Computed values

CH2CNHC* → CH2CNC* + H* on Ru(0001) was studied in r²SCAN+rVV10//rev-vdW-DF2 (remark: the same calculation in rev-vdW-DF2 missed its lab check), where its activation energy from the adsorbed reactant equals 1.30 eV.
Within r²SCAN+rVV10//rev-vdW-DF2, AlH2(acac)* → AlH2* + acac* on Mo(110) (acac: acetylacetonate) (remark: the same calculation in rev-vdW-DF2 missed its lab check; DFT didn't follow the whole path) is found to have an activation energy from the adsorbed reactant of 0.38 eV and an apparent activation energy relative to the gas-phase reactant of -3.55 eV.